We ran HSE06 ΔSCF on r2SCAN+rVV10 geometries on a Sb atom (in C2H6NSb; bonded to N, and to O of the surface) of the adsorbed product of the step O-Sb(NMe2)2* + H → O-Sb(NMe2)* + HNMe2 (earlier: Sb(NMe2)3 binds at O-H and loses NMe2 as HNMe2) on (101)-oriented α-cristobalite SiO₂ with a single-silanol surface concentration of 4.9 × 10¹⁴ cm⁻² (adsorbate coverage of 0.61 per nm²) (remark: not checked against measurements; the product may have lower forms; less sure, as electrons probably drifted into a level that the hole pulls down; about the mean of a spin-split line) and found that its core-level Sb 3d5/2 binding-energy shift (relative to Sb bonded to 3 N in gaseous Sb(NMe2)3) is 0.39 eV.